First-principles data

With rev-vdW-DF2, we obtain for rhombohedral lead titanium chloride (PbTiCl$_6$) (R3, No. 146) ((0001) in-plane biaxial strain of +3%, no out-of-plane cell relaxation) a calculated direct band gap of 2.100 eV.

Calculations on orthorhombic Mo$_2$S$_3$Te (Imm2, No. 44) ((010) in-plane biaxial strain of +2.25%, no out-of-plane cell relaxation) with DFT (LDA) yield a calculated direct band gap of 0.397 eV.

Calculations on orthorhombic calcium zirconium titanium oxide (Ca$_2$ZrTiO$_6$) (Pmm2, No. 25) with DFT (PBE) yield a calculated direct band gap of 3.153 eV.

Calculations on tetragonal hafnium zirconium oxide (HfZrO$_4$) (P$\bar{4}$m2, No. 115) (+3% [110] uniaxial strain) with HSE06@PBE yield a calculated direct band gap of 6.058 eV.